Computed values

K9(CN2)4(N3) (No. 1) / HSE06 / computed minimum direct band gap: 4.19 eV
Rb2SiBrF5 (No. 107) / r2SCAN+rVV10 / computed minimum direct band gap: 5.46 eV
AgAuHgP2 (Cmcm) / r2SCAN+rVV10 / computed minimum direct band gap: 0.18 eV
CsBaSrReO6 (No. 7) / r²SCAN / computed minimum direct band gap: 2.35 eV
BaMgZnAs2 (No. 67) / HSE06 / computed minimum direct band gap: 1.28 eV
YHSe (No. 187) / HSE06 / computed minimum direct band gap: 2.73 eV
Rb2SbBrCl4 (No. 107) / HSE06 / computed minimum direct band gap: 4.22 eV
rhombohedral cesium lead fluoride / HSE06 / computed minimum direct band gap: 4.84 eV
NaAlS2 (No. 140) / HSEsol / computed minimum direct band gap: 4.60 eV / density: 2.44 g/cm^3 / energy relative to competing phases: 33 meV per atom
RbMgP (No. 129) / HSE06 / computed minimum direct band gap: 2.35 eV
Mg9B2N8 (P63/mmc) / r2SCANh / computed minimum direct band gap: 2.58 eV / density: 2.50 g/cm^3 / energy relative to competing phases: 34 meV per atom
LiCu2F6 (No. 136) / HSE06 / computed minimum direct band gap: 1.40 eV
Li5V3O8 (C2) / r²SCAN / computed minimum direct band gap: 0.39 eV
Mg4ZnO5 (R-3m) / r2SCANh / computed minimum direct band gap: 5.23 eV / density: 4.33 g/cm^3 / energy relative to competing phases: 20 meV per atom
ordered Na0.5Li0.5AlSe2 (No. 6) / HSEsol / computed minimum direct band gap: 2.81 eV / density: 3.36 g/cm^3 / energy relative to competing phases: 39 meV per atom
ordered Na1.6Li0.4O (No. 166) / HSE06 / computed minimum direct band gap: 3.76 eV
RbCuThS3 (No. 63) / r²SCAN / computed minimum direct band gap: 2.30 eV
ThI2Cl2 (No. 74) / HSE06 / computed minimum direct band gap: 3.76 eV
MnVO3(SO4) (P1) / r2SCAN+U+rVV10 / computed minimum direct band gap: 1.84 eV
NaPrTiO4 (Pmc21) / HSE06 (remark: 4f levels left out) / computed minimum direct band gap: 4.31 eV
CaZn2P2 (No. 164) / HSE06 / computed minimum direct band gap: 1.93 eV
cesium titanium iodide (Cs2TiI6) (No. 225) / HSE06 / computed minimum direct band gap: 1.83 eV
Ag2BeCl4 (I-42m) / HSE06 / computed minimum direct band gap: 4.26 eV
MgCdSiS4 (No. 82) / HSE06 / computed minimum direct band gap: 3.89 eV